Task: estimate the PBEsol on HSE06 bands + spin-orbit coupling result for conduction electrons in 1T-hafnium(IV) selenide (remark: The power factor isn't converged with the carriers' mesh of wavevectors).
Answer: highest phonon energy 27 meV

Task: estimate the r²SCAN result for BaPt5 (P6/mmm, hexagonal).
Answer: highest phonon energy 26 meV